First-principles data

Within r2SCAN+rVV10, the reaction MoO2Cl2 → MoO2Cl* + Cl* at a full inhibitor layer of ethanol (bound by EtOH → C2H5O* + ½ H2; 5.4 per nm²) on bare Co(0001) (1.47 nm² cell) (remark: not checked against measurements; from a constrained structure, not a true saddle; the inhibitors move aside, over an unknown barrier; the top may be a constrained point on the way into the layer) is found to have a ΔETS (vs. separated reactants) of -0.66 eV.
Within r2SCAN+rVV10, the reaction SiH3(NiPr2) → SiH2(NiPr2)* + H* (SiH3(NiPr2) = (diisopropylamino)silane) at a full inhibitor layer of aniline (bound by aniline → C6H6N* + ½ H2; 5.4 per nm²), less one molecule per cell, on clean Cu(111) (in-plane cell area 1.48 nm²) (remark: not checked against measurements; from a constrained structure, not a true saddle) is found to have a ΔETS (vs. separated reactants) of 1.69 eV and an activation barrier relative to the adsorbed state of 2.08 eV.
Within r2SCAN+rVV10, the reaction Hf(NMe2)4 → C8H23HfN4* + H* (by C-H scission, on the surface's metal atoms; Hf(NMe2)4 = tetrakis(dimethylamido)hafnium) at a full inhibitor layer of bis(dimethylamino)dimethylsilane (bound by SiMe2(NMe2)2 → SiC4H12N* + C2H6N*; 1.1 per nm²), less one molecule per cell, on clean TiN(100) surface (in-plane cell area 1.78 nm²) (remark: not checked against measurements) is found to have a ΔETS (vs. separated reactants) of -0.64 eV, an activation barrier relative to the adsorbed state of 2.43 eV and an ETS(inhibited) − ETS(uninhibited), each at its best site of 1.43 eV.
The reaction [C2H5O]* + Ru(EtCp)2 → EtCp* + [C2H5O]Ru(EtCp) (Ru(EtCp)2 = bis(ethylcyclopentadienyl)ruthenium) at a full inhibitor layer of ethanol (bound by EtOH + OH* → C2H5O* + H2O; 5.9 per nm²) on amorphous HfO2 with 6.7 OH per nm² (1.19 nm² cell) was studied in ωB97M-V//r2SCAN+rVV10 (remark: not checked against measurements; an inhibitor lifts off the surface, over an unknown barrier; from a constrained structure, not a true saddle; one patch of a glass that a learned potential made), where its ΔETS (vs. separated reactants) equals 4.35 eV and its activation barrier relative to the adsorbed state equals 5.27 eV.
Within r2SCAN+rVV10, the reaction O-H* + MoO2Br2 → O-MoO2Br* + HBr at a full inhibitor layer of acetic acid (bound by AcOH + OH* → C2H3O2* + H2O; 3.4 per nm²), less one molecule per cell, on a-SiO₂ (4.1 OH/nm²) (in-plane cell area 1.45 nm²) (remark: not checked against measurements; one patch of a glass that a learned potential made; the slab has a lower form) is found to have a ΔETS (vs. separated reactants) of 0.06 eV, an activation barrier relative to the adsorbed state of 0.90 eV, an ETS(inhibited) − ETS(uninhibited), each at its best site of 0.11 eV, a reaction energy with the products still adsorbed, referenced to the separated reactants of -0.26 eV and a ΔE, separated reactants → separated products of 0.13 eV.
The reaction MoCl5 → MoCl4* + Cl* at a full inhibitor layer of butylamine (bound by BuNH2 → C4H10N* + ½ H2; 6.1 per nm²), less one molecule per cell, on bare W(110) (1.48 nm² cell) was studied in rev-vdW-DF2//r2SCAN+rVV10 (remark: not checked against measurements; other bonds change too; the inhibitors move aside, over an unknown barrier; the top may be a constrained point on the way into the layer), where its ΔETS (vs. separated reactants) equals -0.32 eV and its ETS(inhibited) − ETS(uninhibited), each at its best site equals 5.82 eV.
Within rev-vdW-DF2//r2SCAN+rVV10, the reaction Ru(C6H6)(chd) → C12H13Ru* + H* (by C-H scission; Ru(C6H6)(chd) = (benzene)(1,3-cyclohexadiene)ruthenium) at a full inhibitor layer of (dimethylamino)trimethylsilane (bound by SiMe3(NMe2) → SiC5H14N* + ½ H2; 1.9 per nm²) on clean Ru(0001) (in-plane cell area 1.57 nm²) (remark: not checked against measurements; the inhibitors move aside, over an unknown barrier) is found to have a ΔETS (vs. separated reactants) of -0.06 eV, an activation barrier relative to the adsorbed state of 0.48 eV, an ETS(inhibited) − ETS(uninhibited), each at its best site of 2.56 eV and a reaction energy with the products still adsorbed, referenced to the separated reactants of -0.68 eV.
Within HSE06-D3(BJ)//r2SCAN+rVV10, the reaction O-H* + HfCl4 → O-HfCl3* + HCl at a full inhibitor layer of aniline (bound by aniline + OH* → C6H6N* + H2O; 2.3 per nm²), less one molecule per cell, on hydroxylated m-ZrO₂(-111) with 4.5 × 10¹⁴ bridging OH/cm² (in-plane cell area 1.33 nm²) (remark: not checked against measurements; from a constrained structure, not a true saddle; the true top may be higher) is found to have a ΔETS (vs. separated reactants) of -2.28 eV, an activation barrier relative to the adsorbed state of 1.00 eV and an ETS(inhibited) − ETS(uninhibited), each at its best site of 0.53 eV.
The reaction Si-O + H2O → Si-OH + H-O of one molecule with one Si-O bond in MgSiO₃ in the amorphous state (for cleavage of one typical 1.61 Å bond between the Si under attack (bound to 4 O) and the departing O (bound to 1 Si and 3 Mg, at 82°, 99° and 113° to that bond)) was studied in r2SCAN on r2SCAN+rVV10 geometries (remark: barely checked against measurements; a learned potential made the glass; other bonds change too; probably about 0.2 eV too low, to judge by coupled cluster on molecules; the search is unsure in glasses with a metal; the attacked bond doesn't fully break), where its energy of the activated complex relative to the free gas and the bare glass equals 1.66 eV.
Within rev-vdW-DF2//r2SCAN+rVV10, the ligand transfer F* + Zn(C2H5)2 → C2H5* + ZnF(C2H5), which hands C2H5 to a top Zn atom (originally bonded to 4 F and 1 O) on fluorinated wurtzite ZnO(10-10), with 11.9 F per nm² (1.34 nm² cell) (remark: r2SCAN+rVV10 missed its lab check on barriers; other bonds change too; the saddle may be that of another motion; the surface is metastable, as it has a lower form) is found to have an apparent activation barrier relative to the separated reactants of -0.29 eV and a barrier for the reverse step, starting from an intermediate of 0.14 eV.
Within optB88-vdW//r2SCAN+rVV10, the reaction O-[C3H9Si]* + MoO2Cl2 → O-MoOCl2(O[C3H9Si])* at a full inhibitor layer of (dimethylamino)trimethylsilane (bound by SiMe3(NMe2) + H* → SiC3H9* + C2H7N; 2.7 per nm²) on amorphous WO₃, OH coverage 4.1 nm⁻² (native WOx model) (in-plane cell area 1.46 nm²) (remark: not checked against measurements; one patch of a glass that a learned potential made) is found to have a ΔETS (vs. separated reactants) of 1.29 eV, an activation barrier relative to the adsorbed state of 1.82 eV and a reaction energy with the products still adsorbed, referenced to the separated reactants of -0.18 eV.
Within rev-vdW-DF2//r2SCAN+rVV10, the reaction GaCl3 → GaCl2* + Cl* at a full inhibitor layer of (dimethylamino)trimethylsilane (bound by SiMe3(NMe2) → SiC5H14N* + ½ H2; 2.0 per nm²) on clean Mo(110) (in-plane cell area 1.54 nm²) (remark: not checked against measurements; a lower path may exist; the inhibitors move aside, over an unknown barrier; the top may be a constrained point on the way into the layer) is found to have a ΔETS (vs. separated reactants) of -0.12 eV.
Within HSE06-D3(BJ)//r2SCAN+rVV10, the reaction MoCl5 → MoCl4* + Cl* at a full inhibitor layer of iodoethane (bound by EtI + H* → C2H5* + HI; 4.5 per nm²), less one molecule per cell, on a-Al₂O₃ (7.2 OH/nm²) (in-plane cell area 1.11 nm²) (remark: not checked against measurements; a higher saddle may lie on the way; an unconfirmed saddle; one patch of a glass that a learned potential made; the slab has a lower form) is found to have a ΔETS (vs. separated reactants) of -0.45 eV, an activation barrier relative to the adsorbed state of 0.39 eV and an ETS(inhibited) − ETS(uninhibited), each at its best site of 1.51 eV.
The reaction [C2H3O2]* + Hf(NMe2)4 → NMe2* + [C2H3O2]Hf(NMe2)3* (Hf(NMe2)4 = tetrakis(dimethylamido)hafnium) at a full inhibitor layer of acetic acid (bound by AcOH → C2H3O2* + H*; 3.2 per nm²), less one molecule per cell, on clean C54-TiSi₂(001) (in-plane cell area 1.57 nm²) was studied in rev-vdW-DF2//r2SCAN+rVV10 (remark: not checked against measurements; an unconfirmed saddle; the slab has a lower form), where its ΔETS (vs. separated reactants) equals -0.09 eV and its activation barrier relative to the adsorbed state equals 1.40 eV.
Within r2SCAN on r2SCAN+rVV10 geometries, the reaction Si-C + NH3 → Si-NH2 + H-C of one molecule with one Si-C bond in amorphous SiOC (9 at.% C, no H, modeled as Si₄₂C₁₀O₆₄) (single typical site, bond length 1.89 Å, target Si coordination: 3 O and 1 C, leaving C coordination: 4 Si, angles to the bond at C: 107°, 114°, 117°) (remark: barely checked against measurements; the glass is a bond-switching model; probably about 0.2 eV too low, to judge by coupled cluster on molecules) is found to have an energy of the activated complex relative to the free gas and the bare glass of 3.13 eV.
Within optB88-vdW//r2SCAN+rVV10, the reaction [C4H10N]H* + Ru(EtCp)2 → [C4H10N]Ru(EtCp)* + EtCpH (Ru(EtCp)2 = bis(ethylcyclopentadienyl)ruthenium) at a full inhibitor layer of butylamine (bound by BuNH2 → C4H11N*; 1.7 per nm²) on amorphous Si₃N₄ film surface with NH₂ and NH site densities of 4.3 and 4.3 nm⁻², respectively (in-plane cell area 1.16 nm²) (remark: not checked against measurements; a spectator ligand has slipped on or left its metal; an unconfirmed saddle; its edge-sharing tetrahedra may be unusually reactive; one patch of a glass that a learned potential made; other bonds change too; the slab has a lower form) is found to have a ΔETS (vs. separated reactants) of 2.08 eV and an activation barrier relative to the adsorbed state of 3.45 eV.
The reaction Si-N + CH3OH → Si-OCH3 + H-N of one molecule with one Si-N bond in a-SiN:H with 20 at.% H (Si₄₄N₆₂H₂₆ model) (one typical site, r(Si–N) = 1.74 Å, CN of attacked Si = 1 H + 3 N, CN of leaving N = 3 Si, θ(Si–N–Si) = 111°, 126° from the reacting bond) was studied in r2SCAN+rVV10 (remark: barely checked against measurements; the glass is a bond-switching model; probably about 0.2 eV too low, to judge by coupled cluster on molecules; the attacked bond doesn't fully break), where its energy of the activated complex relative to the free gas and the bare glass equals 2.48 eV and its transition-state energy above the molecule's lowest state beside the bond equals 1.14 eV.
The reaction Hf-O + H2 → Hf-H + H-O of one molecule with one Hf-O bond in HfSiO₄ in the amorphous state (min. found across such bonds) was studied in r2SCAN on r2SCAN+rVV10 geometries (remark: barely checked against measurements; a learned potential made the glass; probably about 0.2 eV too low, to judge by coupled cluster on molecules; the search is unsure in glasses with a metal; the attacked bond doesn't fully break), where its energy of the activated complex relative to the free gas and the bare glass equals 1.06 eV.
The reaction Si-Si + H2 → Si-H + H-Si of one molecule with one Si-Si bond in a-Si:H with 10 at.% H (H₁₂Si₁₀₈ model) (representative site, bond length 2.44 Å, first shell of attacked Si: 4 Si, first shell of leaving Si: 4 Si at 99°, 107°, 132° to the bond) was studied in r2SCAN+rVV10 (remark: barely checked against measurements; a learned potential made the glass; other bonds change too; some cells of the glass have a lower form; probably about 0.2 eV too low, to judge by coupled cluster on molecules; the highest of 4 saddles), where its energy of the activated complex relative to the free gas and the bare glass equals 2.35 eV.
The reaction Hf(NMe2)4 → Hf(NMe2)3* + NMe2* (Hf(NMe2)4 = tetrakis(dimethylamido)hafnium) at a full inhibitor layer of ethanol (bound by EtOH + OH* → C2H5O* + H2O; 3.4 per nm²), less one molecule per cell, on model native oxide of Mo: a-MoO₃, 4.1 OH nm⁻² (in-plane cell area 1.46 nm²) was studied in rev-vdW-DF2//r2SCAN+rVV10 (remark: not checked against measurements; from a constrained structure, not a true saddle; one patch of a glass that a learned potential made), where its ΔETS (vs. separated reactants) equals -1.48 eV and its ETS(inhibited) − ETS(uninhibited), each at its best site equals -0.40 eV.
Within r2SCAN on r2SCAN+rVV10 geometries, the reaction Si-N + H2O → Si-OH + H-N of one molecule with one Si-N bond in Si₄O₅N₂ in the amorphous state (one typical site, r(Si–N) = 1.73 Å, CN of attacked Si = 2 O + 2 N, CN of leaving N = 3 Si, θ(Si–N–Si) = 131°, 131° from the reacting bond) (remark: barely checked against measurements; a learned potential made the glass; probably about 0.2 eV too low, to judge by coupled cluster on molecules; the attacked bond doesn't fully break; a higher saddle may lie on the way) is found to have an energy of the activated complex relative to the free gas and the bare glass of 1.55 eV and a transition-state energy above the molecule's lowest state beside the bond of 2.04 eV.
The reaction Si-O + H2O → Si-OH + H-O of one molecule with one Si-O bond in porous organosilicate glass (SiCOH) with two methyl groups to three Si (modelled as Si27C18O45H54) (at one 1.62 Å bond picked as typical, with the attacked Si bonded to 3 O and 1 C, and the leaving O to 2 Si at an angle of 141° to the bond) was studied in r2SCAN on r2SCAN+rVV10 geometries (remark: barely checked against measurements; the glass is a bond-switching model; probably about 0.2 eV too low, to judge by coupled cluster on molecules), where its energy of the activated complex relative to the free gas and the bare glass equals 1.49 eV and its transition-state energy above the molecule's lowest state beside the bond equals 1.75 eV.
The reaction Si-N + H2 → Si-H + H-N of one molecule with one Si-N bond in amorphous SiOCN with 11% H (modelled as Si40O40N18C10H14) (mean over 3 typical bonds) was studied in r2SCAN on r2SCAN+rVV10 geometries (remark: barely checked against measurements; the glass is a bond-switching model; probably about 0.2 eV too low, to judge by coupled cluster on molecules; at some sites the attacked bond doesn't fully break; at some sites a higher saddle may lie on the way), where its energy of the activated complex relative to the free gas and the bare glass equals 2.72 eV and its transition-state energy above the molecule's lowest state beside the bond equals 1.72 eV.
The reaction O-H* + HfI4 → O-HfI3* + HI on amorphous Ta2O5 with 4.7 OH per nm² (1.27 nm² cell) was studied in rev-vdW-DF2//r2SCAN+rVV10 (remark: r2SCAN+rVV10 missed its lab check on barriers; one patch of a glass that a learned potential made; the slab has a lower form), where its ΔETS (vs. separated reactants) equals -1.40 eV.
The reaction Si-CH3 + H2O → Si-OH + CH4 of one molecule with one Si-CH3 bond in OSG (SiCOH) with one methyl group per Si atom (modeled as Si₂₂C₂₂O₃₃H₆₆) (min. found across such bonds) was studied in PBE0-D3(BJ) on r2SCAN+rVV10 geometries (remark: barely checked against measurements; the glass is a bond-switching model; probably about 0.2 eV too low, to judge by coupled cluster on molecules), where its energy of the activated complex relative to the free gas and the bare glass equals 1.61 eV.
The reaction La-O + NH3 → La-NH2 + H-O of one molecule with one La-O bond in LaAlO₃ in the amorphous state (for cleavage of one 2.28 Å bond selected for a low transition-state energy, where the attacked La has 6 O neighbors and the departing O has 3 La neighbors, with angles of 103° and 114° to the bond at that O) was studied in r2SCAN+rVV10 (remark: barely checked against measurements; a learned potential made the glass; other bonds change too; probably about 0.2 eV too low, to judge by coupled cluster on molecules; the search is unsure in glasses with a metal; the attacked bond doesn't fully break), where its energy of the activated complex relative to the free gas and the bare glass equals -0.37 eV and its transition-state energy above the molecule's lowest state beside the bond equals 0.54 eV.
Within PBE0-D3(BJ) on r2SCAN+rVV10 geometries, the reaction Si-OH + H2O → Si-OH + H2O of one molecule with one Si-OH bond in a-SiO₂ with OH:Si = 1:6 (Si₃₆O₇₅H₆ cell) (single site chosen for low TS energy, bond length: 1.61 Å, attacked Si coordination: 4 O, leaving O coordination: 1 H + 1 Si, bond angle at that O: 120°) (remark: barely checked against measurements; the glass is a bond-switching model; probably about 0.2 eV too low, to judge by coupled cluster on molecules) is found to have an energy of the activated complex relative to the free gas and the bare glass of 0.75 eV and a transition-state energy above the molecule's lowest state beside the bond of 1.51 eV.